Computed values

Within r²SCAN, an In atom (bonded to 6 O; 3.84 Å from the defect) at interstitial H (charge +1; as a hydroxyl; nearest metals Ga at 2.4 Å, In at 2.5 Å, Ga at 2.5 Å, In at 2.6 Å and In at 3.3 Å) in a-In-Ga-O (cation ratio In:Ga = 3:1) (remark: not checked against measurements; a learned potential made the glass; without the cell's charged background, about 0.2 eV higher per unit of positive charge; with the core hole its sign may differ) is found to have an initial-state In 1s binding energy relative to the average for indium in the defect-free film of -0.49 eV and an initial-state chemical shift of the In 1s XPS binding energy from the same atom's defect-free value of 0.06 eV. Within HSE06 ΔSCF on r2SCAN+rVV10 geometries, a Cl atom (bonded to In, and to In of the surface) of intact adsorbed InCl3 on amorphous InGaZnO$_{4}$ surface at a coverage of 6.9 OH per nm² (adsorbed at an areal density of 0.86/nm²) (remark: not checked against measurements; one small patch, and a learned potential made the glass; the surface is metastable, as it has a lower form; partly dissociated, with a bond stretched by over 18%; a bond of the surface opens) is found to have a ΔE$_{B}$(Cl 2p3/2) relative to In-bonded Cl in InCl$_{3}$ gas of -2.25 eV. A Cu dopant on a Cd site (CuCd) in wurtzite CdSe (best-case growth conditions for incorporation, μ_Cu = -0.31 eV and μ_Cd = -1.39 eV with the elemental standard states as zero) was studied in r2SCAN+rVV10 with HSE06 band edges + a polaron self-interaction correction (remark: not checked against measurements), where its E$_{form}$ at the VBM (q = 0) equals 0.50 eV and its midgap formation energy equals 0.50 eV. Within ωB97M-V/SMD//B3LYP-D4 with no outer waters, [Sc(H$_{2}$PO$_{4}$)(H$_{2}$O)$_{5}$]²⁺(aq) (octahedral, singlet, ligand bound by 1 phosphoryl O, protonated at phosphoryl O ×2; ligand, in any protonation state: phosphate) is found to have an intrinsic atomic orbital (IAO) charge of the Sc atom of 1.51 e, a Σq_IAO over the H$_{2}$PO$_{4}$ ligand of -0.53 e, a mean IAO charge of the aqua ligands of 0.20 e and an IAO partial charge of the most positively charged hydrogen atom of 0.451 e. the gas-phase dissociative ionization e⁻ + Bi(OH)3 → Bi(OH)2⁺ + OH + 2 e⁻ was studied in r2SCAN-D4//ωB97X-D3(BJ) (remark: not checked against measurements), where its thermochemical threshold at 0 K equals 10.84 eV. The reaction [C2H3O2]* + RuCpEt(CO)2 → [C2H3O2]Ru(C5H5)Et(CO)* + CO (RuCpEt(CO)2 = dicarbonyl(cyclopentadienyl)(ethyl)ruthenium) at a full inhibitor layer of acetic acid (bound by AcOH → C2H3O2* + ½ H2; 7.6 per nm²) on bare Ru(0001) (1.57 nm² cell) was studied in optB88-vdW//r2SCAN+rVV10 (remark: not checked against measurements), where its reaction energy from the separated reactants to the adsorbed products equals 1.83 eV and its reaction energy between isolated reactants and isolated products equals 2.01 eV. An O atom (bonded to 2 Ga and 1 Zn; 3.17 Å from the defect) at an O vacancy holding one H (charge +1; as H on metal; the missing O was bonded to 2 Ga and 1 Zn; nearest metals Ga at 1.9 Å, Zn at 1.9 Å, Ga at 2.4 Å, Ga at 3.7 Å and Zn at 3.9 Å) in amorphous In-Ga-Zn oxide (In:Ga:Zn = 1:3:2) was studied in HSE06 on r2SCAN geometries (remark: such values missed their lab check; a learned potential made the glass), where its ¹⁷O NMR quadrupolar coupling parameter C_Q equals 4.97 MHz. The band of the O-H stretch of OH bonded to two Zr (6 modes per cell) on OH-terminated monoclinic ZrO$_{2}$($\bar{1}$11) (4.5 bridging OH nm⁻²) (1.3 nm² supercell) was studied in rev-vdW-DF2 (remark: such values missed their lab check in r2SCAN+rVV10), where its intensity-weighted mean harmonic frequency equals 3636 1/cm. Within transition-state theory on HSE06-D3(BJ)//r2SCAN+rVV10, MoO2Cl2 adsorbed on a full inhibitor layer of ethanol (bound by EtOH + OH* → C2H5O* + H2O; 5.4 per nm²) on a-Al$_{2}$O$_{3}$ with a surface OH coverage of 7.2 per nm² (supercell area 1.11 nm², p$_{gas}$ = 10 Pa) (remark: not checked against measurements; one patch of a glass that a learned potential made; the slab has a lower form; with estimated vibrations) is found to have a log10(equilibrium coverage) of the molecularly adsorbed species at 400 °C, as a fraction of sites and with reactions neglected of -7.1. Within harmonic transition-state theory on RPBE//rev-vdW-DF2, HCOOH(ads) → COOH(ads) + H(ads) on the W(110) surface is found to have a log10(k$_{f}$/s⁻¹) at 200 °C of 11.0, a log10(k$_{f}$/s⁻¹) at 300 °C of 11.5, a log10(k$_{f}$/s⁻¹) at 400 °C of 11.9, a log10 of the reverse reaction rate per site in s⁻¹ at unit coverages and 300 °C of 4.8 and a log10 of the reaction probability per gas-surface collision at 300 °C of -0.3. Within RPBE on rescaled r2SCAN geometries, cleavage fracture on (110) planes in In (I4/mmm) (body-centred tetragonal structure, cut between atomic planes 2.28 Å apart) (remark: not checked against measurements; in r2SCAN the structure is unstable, or nearly so, even before it's strained) is found to have a relaxed cleavage energy (sum over both faces, 1×1 cell) of 0.549 J m-2, an unrelaxed work of separation (both surfaces combined) of 0.554 J m-2 and a maximum traction under rigid separation (estimated at the r2SCAN peak-traction opening) of 3.48 GPa. Within r2SCAN on r2SCAN+rVV10 geometries, an O atom (in C2HF3O2; bonded to H and C) of reacted CF3COOH (turned into C3H4F3O2 (with CH3 from the slab, on Si)) on α-cristobalite SiO2(101) with 2.4 OSiMe3 and 2.4 OH per nm² (coverage 0.61 per nm²) (remark: one of several forms of this termination; other products may be lower) is found to have a ground-state Bader charge of O of -1.21 e, a net Bader charge of the core-ionized oxygen atom, core-hole charge included of -0.71 e and a ΔN$_{Bader}$ of the adsorbate (core-hole state minus ground state, overestimates charge transfer) of 0.25. Within RPBE//r2SCAN+rVV10, the reaction BCl2* → BCl* + Cl* (decomposition of an adsorbed fragment; the group's Cl moves to a surface Ge atom that is two bonds from its site, and its B atom bonds to a surface Ge atom that is two bonds from its site) at the two atoms of one dimer (Ge-BCl2 and Ge-Cl) on Ge(001)-(2×1) with no spectator adsorbates around the reaction site (surface cell area 2.56 nm²) (remark: not checked against measurements) is found to have a reaction energy of 0.81 eV and a reaction energy for forming the product at the most favorable site found of 0.58 eV. Within a collision-limit estimate on PBE0-D3(BJ), the gas-phase reaction Mo(NtBu)2Br2 → Mo(NtBu)2Br + Br (remark: not checked against measurements) is found to have an upper bound on log10(k∞/s⁻¹) at 200 °C of -21.1, an upper bound on log10(k∞/s⁻¹) at 300 °C of -14.3 and an upper bound on log10(k∞/s⁻¹) at 400 °C of -9.6. Within scalar-relativistic r2SCAN, an isolated pair of neutral He and Ta atoms (lowest electronic state found, head-on collision, by centre-of-mass energy) (remark: not checked against measurements) is found to have an internuclear separation at closest approach for E = 300 eV of 0.4694 Å, an internuclear separation at closest approach for E = 1000 eV of 0.2962 Å and an internuclear separation at closest approach for E = 3000 eV of 0.1823 Å. HCN on β-Mo$_{2}$N(001) with both Mo and N atoms in the terminating layer was studied in r2SCAN+rVV10//rev-vdW-DF2 (remark: the same calculation in rev-vdW-DF2 missed its lab check), where its E$_{ads}$ (negative if bound) equals -2.56 eV and its ΔE$_{form}$ with CH$_{4}$, NH$_{3}$ and H$_{2}$ gases as the energy reference equals 1.03 eV.